First-principles data

AlLiF4 (Cccm, No. 66) was studied in r²SCAN, of the electrons alone, at long wavelengths, where its birefringence Δn equals 0.014 and its refractive index n equals 1.333.
SrBa (Pm-3m, No. 221) was studied in r²SCAN, for the best-conducting or the mean polarisation, where its energy of the lowest-lying plasmon mode for the most conducting or the mean polarization equals 5.67 eV.
Cu2CaBaSi2 (P-3m1, No. 164) was studied in r²SCAN, where its ratio of the second-largest to the largest principal plasma energy equals 1.
Within r²SCAN+rVV10, TlI (Fm-3m, No. 225) is found to have a conduction-band density of states effective mass of 0.77 m₀, a lightest principal electron mass of 0.31 m₀, a maximum directional electron effective mass of 0.31 m₀, a CB to CB+1 separation ΔE at the CBM k-point of 1.36 eV, a hole DOS mass of 0.98 m₀ and a hole effective mass in the lightest direction of 0.39 m₀.